First-principles data

formula  space group  theory  remark  result
Ti5N3H2  R-3m  r2SCAN  -  CIE L* 82; a* 0.00; CIE b* 2; chroma C* 2
P4O6Se  P21/c  r2SCAN+rVV10  -  formation energy per atom -1.52 eV atom⁻¹
Cu3Au12Zn  P4/mmm  r2SCAN  -  free-carrier plasma frequency 6.98 eV; √⟨v_F²⟩ 10.3 ×10⁵ m/s; λ × ρ_0 10.8 ×10⁻¹⁶ Ω m²; smallest intraband plasma frequency 6.89 eV; ħω_p (max) 7.02 eV; ρλ product along the best axis 10.6 ×10⁻¹⁶ Ω m²
Zr5VFe4  P4/mmm  r2SCAN  metallic, and in good metals electrons carry most of the heat  bulk/shear modulus ratio 2.12; longitudinal speed of sound 5.02 km/s; v_t 2.70 km/s; Debye sound velocity v_D 3.02 km/s; T_D 350 K; minimum phonon thermal conductivity 0.88 W m-1 K-1
TaMn2Pt  P4/mmm  r2SCAN  -  atomic volume 14.7 Å³/atom
Mg4IrGa  I4/mcm  r2SCAN  -  DOS at E_F 0.38 per eV per atom
Mg3IrAg  Cmcm  r2SCAN  -  λ_dip (reflectance) 480 nm; reflectance at the local minimum of the reflection spectrum 48 %
phosphorus trioxide  P21  r2SCAN  -  r²SCAN energy gap without spin-orbit interaction 3.29 eV
Fe3IrPd12  P4/mmm  r2SCAN  -  mean Bader atomic volume of iron 10.8 Å^3; mean Bader atomic volume of palladium 15.3 Å^3; mean Bader atomic volume of iridium 16.6 Å^3
Ba3InRhO6  R-3c  r2SCAN  -  band gap pressure coefficient 41.7 meV/GPa; calculated volume deformation potential of the band gap a_V -4.65 eV; calculated change in the smallest direct energy gap per unit volumetric strain -4.98 eV; bulk modulus of elasticity 111 GPa
Hf2Mn2Al  P4/mbm  r2SCAN  -  J_s 0.70 T; spin polarization P at the Fermi energy 12 %
cobalt hydroxychloride  C2/m  r2SCAN+U  -  stiffness coefficient c11 97.9 GPa; stiffness coefficient c12 53.8 GPa; stiffness coefficient c13 36.5 GPa; stiffness coefficient c22 90.3 GPa; stiffness coefficient c23 31.9 GPa; stiffness coefficient c33 108 GPa
TaNb2Zn  P4/mmm  r2SCAN  -  absolute value of eQV_zz/h at the niobium nucleus 36.0 MHz; highest pure quadrupole resonance frequency of niobium 6.00 MHz; electric field gradient (EFG) V_zz at zinc nuclei -1.71 ×10²¹ V/m²; EFG asymmetry parameter η at the Zn site 0.00; absolute value of eQV_zz/h at the zinc nucleus 5.05 MHz; highest pure quadrupole resonance frequency of zinc 1.51 MHz
MgTiRhZn  P4mm  r2SCAN  -  bulk elastic modulus 98 GPa
CsMnNpS3  P21/m  r2SCAN+rVV10 shifted to the HSE06 gap  -  calculated E_onset − E_g 0.18 eV; direct absorption onset at α = 10 μm⁻¹ 2.03 eV; direct absorption coefficient at 589 nm 11 per μm; ideal solar cell efficiency for a 0.5 μm thick absorber with direct absorption only 23.5 %
Y4RhGa  C2/c  r2SCAN  -  DOS at E_F 0.64 per eV per atom
ScRh2Ge2  I4/mmm  r2SCAN  -  volume-normalised absorption cross-section of a small spherical particle in water over 400–700 nm 17 μm²/μm³; volume-normalised absorption cross-section of a small spherical particle in water over 700–1350 nm 5.5 μm²/μm³
Sr5CaAg6  Immm  r2SCAN  -  electric field gradient (EFG) V_zz at calcium nuclei 0.33 ×10²¹ V/m²; EFG asymmetry parameter η at the Ca site 0.14; absolute value of eQV_zz/h at the calcium nucleus 0.322 MHz; highest pure quadrupole resonance frequency of calcium 0.069 MHz
Sr3Mg4In4  Immm  r2SCAN  metallic, and in good metals electrons carry most of the heat  bulk/shear modulus ratio 1.54; longitudinal speed of sound 3.97 km/s; v_t 2.34 km/s; Debye sound velocity v_D 2.59 km/s; T_D 250 K; minimum phonon thermal conductivity 0.51 W m-1 K-1
NaTlTe2  P-6m2  r2SCAN+rVV10  -  Tl-6s N(E_F) per eV per Tl atom 0.007; Tl-6p N(E_F) per eV per Tl atom 0.002; Te-5s N(E_F) per eV per Te atom 0.001; Te-5p N(E_F) per eV per Te atom 0.021
NaYSiO4  Pnma  r2SCAN  -  formation energy relative to the convex hull 0.0 meV/atom; cohesive energy of the solid 6.25 eV atom⁻¹; ρ_calc 3.70 g/cm³
ordered GeTe0.75Se0.25  P2/c  r2SCAN+rVV10  -  mean Bader atomic volume of germanium 20.1 Å^3; mean Bader atomic volume of tellurium 32.8 Å^3; mean Bader atomic volume of selenium 28.1 Å^3
SrPt2Ga2  P4/nmm  r2SCAN  -  unscreened free-electron (Drude) plasma energy 4.75 eV; smallest principal value of unscreened ħω_p 3.18 eV; lowest plasmon energy 12.73 eV; plasmonic FOM (−Re ε/Im ε) at 633 nm 0.65; opaque-surface solar absorptance α_sol 33 %; T_vis of a 10 nm film 33 %
Ni5Pt4Cu4  I4/m  r2SCAN  -  formation energy per atom -0.09 eV atom⁻¹
Np2Se  P-3m1  r2SCAN  -  calculated band-gap energy (incl. SOC) 0.00 eV
TlMnAuCl6  C2  r2SCAN+U+rVV10  -  density-of-states mass of conduction electrons 3.6 m₀; N_C (300 K) 1.7e+20 cm⁻³; energy offset of the next same-spin conduction band 0.07 eV; hole effective mass 2.7 m₀; hole DOS effective mass 4.0 m₀; effective valence band density of states (300 K) 2e+20 cm⁻³
KAgPu2S4  Cmcm  r2SCAN  -  ΔE to next VB (same spin) 0.00 eV
Na2U(PO4)2  P-3  r2SCAN+U  -  bulk elastic modulus 51 GPa
MgZr3Co2  P4/mmm  r2SCAN  -  resistivity–mean free path product along the worst axis 75.2 ×10⁻¹⁶ Ω m²
inverse perovskite Tm3InN  -  r2SCAN  -  mean Bader atomic volume of thulium 17.0 Å^3; mean Bader atomic volume of indium 38.5 Å^3; mean Bader atomic volume of nitrogen 14.3 Å^3
LaMg2CrN4  Pmn21  r2SCAN  -  atomic volume 13.9 Å³/atom
Am2Pd2Zn  Immm  r2SCAN  -  reflectance (λ = 450 nm) 50 %; reflectance (λ = 550 nm) 52 %; reflectance (λ = 633 nm) 54 %; reflectance (λ = 650 nm) 55 %